First-principles data

O vacancy in W(110)/a-Al2O3/W(110) with Δn_O = +6.2 nm⁻², interface 1, a-Al2O3 side, 3.8 Å from the electrode's surface plane, site bonded to 3 Al, 8.8×10¹³ /cm² | DFT-r2SCAN (remark: one site in one model; only metastable here) | shortest distance between Al atoms across the vacancy 3.12 angstrom